PBEsol+U gives the (100) surface of PuOBr [P4/nmm] (8.1 Å film) an electron affinity of 2.70 eV.

HSEsol+SOC gives the (11-20) surface of InAlPSb [R3m] (8.4 Å film) an electron affinity of 3.86 eV.